{"compound": "clean Ge(100)-p(2×2) surface with buckled dimers", "system": "etch step COF2(g) → COF (on 1 Ge) + F (on 1 Ge) (COF2 breaking its C-F bond), 1.28 nm² cell", "method": "r²SCAN+rVV10", "remark": "the saddle covers only a later part of the step", "zero-point correction to the barrier measured from the separated reactants [eV]": -0.03}
{"compound": "restructured, hydroxylated tetragonal-phase SrTiO3(001) slab, SrO-terminated, with OH bridging pairs of Sr and lattice OH, 1.7 OH per square nanometre swapped for Cl", "system": "removal of one surface atom as SrCl2(g), 1.21 nm² cell", "method": "HSE06//r²SCAN+rVV10", "remark": "not checked against measurements; an upper bound", "ΔE_rem (minimum over sites found, any ligands supplied by the surface) [eV]": 3.96}
{"compound": "wurtzite cadmium(II) selenide", "system": "interstitial Ag atom", "method": "HSE06 + a hydrogenic model with r²SCAN's band mass", "remark": "a lower state may be missing; spin-orbit coupling matters here, and is left out; less sure for a partly filled d or f shell; this method missed its lab check", "donor level (+/0) above E_v [eV]": 1.57, "donor ionization energy (+/0) [eV]": 0.02}
{"compound": "single Al adatom on bare rutile TiO2(110)", "system": "unreacted with the surface", "method": "HSE06+D3(BJ)//r²SCAN+rVV10", "remark": "the same calculation in r2SCAN+rVV10 missed its lab check; an atom lies within the surface; the intact adatom is only metastable; the program warned about an electronic state; depends on the slab's thickness", "E_bind vs. free atom (> 0 if bound) [eV]": 4.77}
{"compound": "Ca+Sn co-substituted rocksalt GaN (cation-site fractions: 12.5% Ca, 12.5% Sn)", "system": "stress-free, one quasi-random Ga36Ca6Sn6N48 cell", "method": "r²SCAN+rVV10", "volume per cation [Å3]": 21.68}
{"compound": "Sn adatom on free-standing monolayer InSe", "method": "r²SCAN+rVV10+SOC", "remark": "such values missed their lab check", "acceptor ionization energy (0/−) [eV]": 2.19, "acceptor level (0/−) below E_c [eV]": -0.14, "(0/-1) charge transition level relative to the vacuum level [eV]": -4.05}
{"compound": "corundum (aluminum(III) oxide)", "system": "F substitutional on O paired with an interstitial H atom, net spin 0 μB at charge +2 and 1 μB at charge +1, in a metastable form at charge +2", "method": "HSE06 hybrid DFT", "remark": "one charge is never the lowest (negative U); the pair isn't bound at some charges; one vibration describes it poorly; from an extrapolated curve; such barriers missed their lab check, and real ones can be far lower", "classical electron trapping barrier from configuration-coordinate potential energy curves, defect charge +2 before capture [eV]": 0.39, "electron capture barrier from Marcus theory (initial charge state +2) [eV]": 0.24}
{"compound": "amorphous HfO2 on amorphous Al2O3", "system": "O atom (bonded to 2 Al at 1.74 to 1.76 Å with an angle of 112°; 3.4 Å from the defect's centre; 4.8 Å into the amorphous Al2O3 from the other interface) at an O vacancy (charge 0; 5.1 Å into the amorphous Al2O3 from the interface) in a stack", "method": "HSE06 ΔSCF", "remark": "atoms' shifts narrowly missed their lab check; one small model of the interface", "O 1s binding energy shift relative to the average inside the defect-free amorphous Al2O3 [eV]": -0.50}
{"compound": "periclase (magnesium monoxide)", "system": "F substitutional on O paired with a Ga substitutional on Mg, charge +1, spin 1/2, about C4v symmetry, nucleus: Ga with 5 O at 1.94 to 2.15 Å, part of the defect and with the most spin", "method": "HSE06 hybrid DFT", "remark": "this charge is never the stable one; the isotropic part lacks core polarization", "⁶⁹Ga principal hyperfine coupling constant (smallest in magnitude) [MHz]": 6221, "intermediate-magnitude principal value of the ⁶⁹Ga hyperfine tensor [MHz]": 6221, "largest-magnitude principal value of the ⁶⁹Ga hyperfine tensor [MHz]": 6358}
{"compound": "Al(N(CH3)2)Cl* → AlCl* + N(CH3)2* on the Al-terminated Ni2Al3(10-11) surface", "method": "RPBE//rev-vdW-DF2", "remark": "this method puts whole depositions too far uphill", "energy change of the surface reaction, each species adsorbed on its own [eV]": -0.45}
{"compound": "a-InGaO (In:Ga = 1:5)", "system": "Ga atom (bonded to 4 O; 3.46 Å from the defect) at interstitial H (charge -1; as H on metal; nearest metals Ga at 1.5 Å, In at 2.3 Å, Ga at 2.3 Å, Ga at 3.5 Å and Ga at 3.5 Å)", "method": "LAK on r²SCAN geometries", "remark": "such values missed their lab check; a learned potential made the glass; usually not the lowest form at this charge; includes a lasting rearrangement of the glass", "⁷¹Ga quadrupolar coupling constant C_Q [MHz]": 17.9}
{"compound": "zinc blende Zn0.67Mg0.33O:S with S on 2.08% of anion sites", "system": "stress-free, one quasi-random Zn32Mg16O47S cell", "method": "r2SCAN meta-GGA", "remark": "not checked against measurements", "lattice constant a [Å]": 4.570}
{"compound": "gas-phase formation of Br⁻ and InBr2(C2H4) from the loosely held adduct InBr3(C2H4)⁻", "method": "ωB97M-V//ωB97X-D3(BJ)", "remark": "not checked against measurements", "fragmentation energy at 0 K [eV]": 2.08}
{"compound": "interstitial H in amorphous In-Sn oxide (In:Sn = 5:1)", "system": "155-atom sample no. 5", "method": "HSE06 (relaxed in HSE06)", "remark": "a learned potential made the glass; not checked against measurements; the RPA puts such levels lower in energy", "thermodynamic transition level (+1/-1) below E_C (most favorable site per charge state, only hydride configurations at q = -1) [eV]": -1.59, "+1/-1 transition level depth below the conduction band edge, from the global-minimum site of each charge state [eV]": -1.22}
{"compound": "amorphous In-Ga-Zn oxide (In:Ga:Zn = 3:1:1)", "system": "O atom (bonded to 2 In and 1 Ga; 2.94 Å from the defect) at an O vacancy holding one H (charge -1; as H on metal; the missing O was bonded to 3 In and 1 Ga; nearest metals Ga at 1.6 Å, In at 1.8 Å, In at 2.3 Å, In at 2.7 Å and In at 3.4 Å)", "method": "LAK on r²SCAN geometries", "remark": "such values missed their lab check; a learned potential made the glass; metals trap two of the electrons, and in HSE06 such forms are almost never as stable as charge +1", "¹⁷O quadrupole coupling constant (C_Q) [MHz]": 5.17}
{"compound": "polar orthorhombic (Pca21) Hf0.5Zr0.5O2 with Be on 3.12% of the cation sites and compensating vacancies on 1.56% of the O sites", "system": "clamped to the polar phase's (111) plane at 0% biaxial strain, in its own lowest orientation, one quasi-random Zr16Hf15BeO63 cell", "method": "r2SCAN meta-GGA", "remark": "not checked against measurements", "theoretical band-gap energy (counting any defect levels) [eV]": 4.32}